* NbV₂S (Cmcm): DFT (r2SCAN) elastic tensor component C11 329 GPa, elastic tensor component C12 154 GPa, elastic tensor component C13 161 GPa, elastic tensor component C22 334 GPa, elastic tensor component C23 155 GPa, elastic tensor component C33 321 GPa
* Sr₃Zn₂In₄ (C2/m): DFT (r2SCAN) elastic tensor component C44 31.4 GPa, elastic tensor component C55 19.1 GPa, elastic tensor component C66 32.2 GPa, elastic tensor component C15 -3.4 GPa, elastic tensor component C25 -0.6 GPa, elastic tensor component C35 -10.1 GPa
* Mg₂Pd₂₁P₆ (Fm-3m): DFT (r2SCAN) elastic tensor component C11 233 GPa, elastic tensor component C12 136 GPa, elastic tensor component C44 41.5 GPa
* Mn₃O₄F₂ (P-1): r2SCAN+U elastic tensor component C44 87.9 GPa, elastic tensor component C55 108 GPa, elastic tensor component C66 123 GPa, elastic tensor component C14 19.0 GPa, elastic tensor component C15 -19.9 GPa, elastic tensor component C16 17.8 GPa
* Fe₈RuS₈ (Fm-3m): DFT (r2SCAN) elastic tensor component C11 151 GPa, elastic tensor component C12 53.9 GPa, elastic tensor component C44 41.5 GPa
* CaAu₂Bi (Fm-3m): DFT (r2SCAN) elastic tensor component C11 75.1 GPa, elastic tensor component C12 70.0 GPa, elastic tensor component C44 23.9 GPa
* GaSiAsS (P3m1): r2SCAN+rVV10 elastic tensor component C11 136 GPa, elastic tensor component C12 30.2 GPa, elastic tensor component C13 12.1 GPa, elastic tensor component C33 27.7 GPa, elastic tensor component C44 8.8 GPa, elastic tensor component C14 -5.0 GPa
* Ca₅AgZn₂ (I4/mcm): DFT (r2SCAN) elastic tensor component C11 46.7 GPa, elastic tensor component C12 20.4 GPa, elastic tensor component C13 26.0 GPa, elastic tensor component C33 35.3 GPa, elastic tensor component C44 15.7 GPa, elastic tensor component C66 15.1 GPa
* Co₄Al₃Si (P4/mmm): DFT (r2SCAN) elastic tensor component C11 332 GPa, elastic tensor component C12 138 GPa, elastic tensor component C13 144 GPa, elastic tensor component C33 305 GPa, elastic tensor component C44 153 GPa, elastic tensor component C66 151 GPa
* TaNiZn (P-62m): DFT (r2SCAN) elastic tensor component C11 321 GPa, elastic tensor component C12 120 GPa, elastic tensor component C13 156 GPa, elastic tensor component C33 258 GPa, elastic tensor component C44 91.3 GPa
* Y2NiZn (P21/m): DFT (r2SCAN) elastic tensor component C44 29.5 GPa, elastic tensor component C55 12.7 GPa, elastic tensor component C66 31.6 GPa, elastic tensor component C15 -0.7 GPa, elastic tensor component C25 2.6 GPa, elastic tensor component C35 3.1 GPa
* AgCu2MnS4 (I-42m): DFT (r2SCAN) elastic tensor component C11 87.9 GPa, elastic tensor component C12 68.1 GPa, elastic tensor component C13 65.0 GPa, elastic tensor component C33 78.0 GPa, elastic tensor component C44 18.3 GPa, elastic tensor component C66 24.2 GPa
* Sr2Rh7P6 (P-421m): DFT (r2SCAN) elastic tensor component C11 235 GPa, elastic tensor component C12 104 GPa, elastic tensor component C13 97.4 GPa, elastic tensor component C33 209 GPa, elastic tensor component C44 68.4 GPa, elastic tensor component C66 48.3 GPa
* CaMg₃Si₄O₁₂ (C2): DFT (r2SCAN) elastic tensor component C46 10.8 GPa
* ordered Ga₀.₁₂₅Al₀.₈₇₅N (Cm): DFT (r2SCAN) elastic tensor component C44 132 GPa, elastic tensor component C55 119 GPa, elastic tensor component C66 119 GPa, elastic tensor component C15 -0.1 GPa, elastic tensor component C25 -0.7 GPa, elastic tensor component C35 0.5 GPa
* alpha-Cs₂CdI₄: r2SCAN+rVV10 elastic tensor component C46 1.3 GPa
* C2H4LiO5P (P21/c): r2SCAN+rVV10 elastic tensor component C46 0.0 GPa
* MgSb (Pbca): r2SCAN+rVV10 elastic tensor component C11 77.9 GPa, elastic tensor component C12 28.7 GPa, elastic tensor component C13 29.1 GPa, elastic tensor component C22 84.3 GPa, elastic tensor component C23 27.1 GPa, elastic tensor component C33 55.6 GPa
* TlNdS₂ (R-3m): r2SCAN+rVV10 elastic tensor component C11 89.5 GPa, elastic tensor component C12 26.9 GPa, elastic tensor component C13 32.7 GPa, elastic tensor component C33 76.8 GPa, elastic tensor component C44 28.9 GPa, elastic tensor component C14 11.3 GPa
* C₂₂H₃₂N₂O₁₁ (P1): r2SCAN+rVV10 elastic tensor component C45 0.4 GPa, elastic tensor component C46 -1.5 GPa, elastic tensor component C56 -0.9 GPa
* ordered SrSe₀.₂₅S₀.₇₅ (C2/m): r2SCAN+rVV10 elastic tensor component C11 88.9 GPa, elastic tensor component C12 38.7 GPa, elastic tensor component C13 29.0 GPa, elastic tensor component C22 95.8 GPa, elastic tensor component C23 22.3 GPa, elastic tensor component C33 105 GPa
* Ni₂Ir (Immm): DFT (r2SCAN) elastic tensor component C44 148 GPa, elastic tensor component C55 74.5 GPa, elastic tensor component C66 163 GPa
* BaLaAgTeS2 (Cmcm): r2SCAN+rVV10 (remark: elastically unstable) elastic tensor component C11 101 GPa, elastic tensor component C12 29.9 GPa, elastic tensor component C13 14.3 GPa, elastic tensor component C22 51.1 GPa, elastic tensor component C23 18.8 GPa, elastic tensor component C33 64.9 GPa
* C₈H₉BrF₃NO (P1): r2SCAN+rVV10 elastic tensor component C44 8.4 GPa, elastic tensor component C55 5.7 GPa, elastic tensor component C66 3.9 GPa, elastic tensor component C14 -0.6 GPa, elastic tensor component C15 -0.7 GPa, elastic tensor component C16 0.8 GPa